DFT results

Within GGA-PBEsol, the strontium chromium oxide SrCr₂O₅ (P2₁/m) is found to have an energy of formation of -2.20 eV/atom.
Within r2SCAN meta-GGA, CdHg3S4 (P-43m) (remark: doubtful) is found to have an energy of formation of -0.34 eV/atom.
the zirconium platinum boride Zr₂Pt₆B (Fm3̄m) was studied in GGA-PBEsol, where its energy of formation equals -0.76 eV/atom.
Within GGA-PBEsol, Sn2Hg3Se2Te3 (Imm2) is found to have an energy of formation of -0.19 eV/atom.
Within MS1, the Mg-Y-Pd compound MgYPd (P6̄2m) is found to have an energy of formation of -0.74 eV/atom.
CdAsP (R3m) was studied in HSE06 hybrid DFT (remark: doubtful: it includes the strain energy of another functional's geometry), where its energy of formation equals 0.21 eV/atom.
Within HSE06 hybrid DFT, the rubidium tantalum telluride Rb₃TaTe₄ (I4̄3m) is found to have an energy of formation of -0.90 eV/atom.
Within MACE-MPA-0 (machine-learned potential), PtBaTeO₆ (P312) is found to have an energy of formation of -1.59 eV/atom.
the calcium lanthanum manganese oxide CaLa₂MnO₆ (R3̄) was studied in optPBE-vdW, where its energy of formation equals -3.14 eV/atom.
Within GGA-PBEsol, C₆H₃I₂NSe₃ (P1̄) (remark: doubtful: it includes the strain energy of another functional's geometry) is found to have an energy of formation of 0.24 eV/atom.
Ta2TiSi2C5 (P3m1) (P3m1 order with 10% unlike pairs) was studied in OFR2 (remark: doubtful: it includes the strain energy of another functional's geometry), where its energy of formation equals -0.13 eV/atom.
Within r2SCAN meta-GGA, ordered Zn₀.₄Mg₀.₆S₀.₈Se₀.₂ (R3m) is found to have an energy of formation of -1.32 eV/atom.
Within r2SCAN+SOC, Nb₅C₄N (R3̄m) is found to have an energy of formation of -0.79 eV/atom.
Within PBEsol+D3(BJ), ordered Zn₀.₅Hg₀.₅Se (P4̄m2) is found to have an energy of formation of -0.32 eV/atom.
AlHgNO (Pmma) was studied in GGA-PBEsol, where its energy of formation equals -1.11 eV/atom.
Within GGA-PBEsol, δ-tungsten mononitride (P6̄m2) is found to have an energy of formation of -0.29 eV/atom. When WN (P-6m2) is measured, the formation enthalpy is -24.5 kJ/mol (δ, WC-type, 298 K).
the Cr-In compound Cr₃In (Pm3̄n) was studied in LAK, where its energy of formation equals 0.92 eV/atom.
LuCo2Ga2 (I4/mmm) was studied in HSE06 hybrid DFT (remark: doubtful: it includes the strain energy of another functional's geometry), where its energy of formation equals -0.20 eV/atom.
Zr2TiTe6 (C2/m) was studied in r2SCAN+D3(BJ) (remark: doubtful: it includes the strain energy of another functional's geometry), where its energy of formation equals -0.97 eV/atom.
Within revTPSS, Ni3Sb (Pm-3m) is found to have an energy of formation of -0.22 eV/atom. Experimentally, Ni3Sb (δ, Pmmn) has a formation enthalpy of -75.3 kJ/mol.
ordered Hg₀.₅Mg₀.₅Se₀.₅Te₀.₅ (R3m) was studied in GGA-PBEsol, where its energy of formation equals -0.53 eV/atom.
ordered MgS₀.₂₅Se₀.₇₅ (Amm2) was studied in r2SCAN meta-GGA, where its energy of formation equals -1.51 eV/atom.
Within PET-OMat-S (machine-learned potential), the Fe-Pd-Ni compound FePd₂Ni (I4/mmm) is found to have an energy of formation of -0.07 eV/atom.
the potassium chromium fluoride KCr₂F₇ (Cmmm) was studied in r2SCAN+rVV10 (remark: not the ground state; doubtful: it includes the strain energy of another functional's geometry), where its energy of formation equals -3.03 eV/atom.